Mg2GeZnS4 (P4mm), +3% shear strain between [100] and [001]
functional: DFT (r2SCAN)
shear stress: 1.332 GPa

BaSrTi2O6 (I4mm), +4.5% shear strain between [001] and [100]
functional: DFT (PBE)
shear stress: 3.751 GPa